Simulation summary

interstitial O at the Σ5(310)[001] STGB in CsCl-type NiAl (solute coverage 3.86 atoms/nm²) was studied in DFT (r2SCAN) (remark: the solute changed the boundary's structure), where its shortest O–Al interatomic distance equals 1.79 Å, its net Bader charge of the O solute atom equals -1.79 e and its additional expansion perpendicular to the boundary plane vs. the clean boundary equals 0.22 Å.
Oxygen trapped by the aluminum vacancy in RuAl (ruthenium aluminide) (Pm-3m, #221) (2 Al and 2 Ru around O, with one Ru hop giving V_Ru + Ru_Al) was studied in DFT (r2SCAN), where its minimum O-Al distance equals 1.82 Å, its minimum O-Ru distance equals 2.29 Å and its O offset from the closest perfect-lattice Ru position (a vacancy) equals 1.24 Å.
Within DFT (r2SCAN), O at a vacancy trap site in Al (aluminum) (Fm-3m, #225) (nearest neighbors of O: 3 Al) is found to have a minimum O-Al distance of 1.80 Å and an O offset from the closest perfect-lattice Al position (a vacancy) of 1.72 Å.
Oxygen trapped by the copper vacancy in CuAl2 (copper dialuminide) (I4/mcm, #140) (nearest neighbors of O: 4 Al) was studied in DFT (r2SCAN), where its minimum O-Al distance equals 1.90 Å, its O distance to the closest unrelaxed Al site (occupied sites only) equals 1.73 Å and its separation between the oxygen atom and the closest vacant copper lattice site equals 2.9 Å.